First-principles data

RhNiAuIn in F-43m, neutral V_Ni defect, calculated in a cell of 32 atoms | MGGAC | density of electronic states g(E) within roughly 0.4 eV on either side of the Fermi level 0.550 states/eV per atom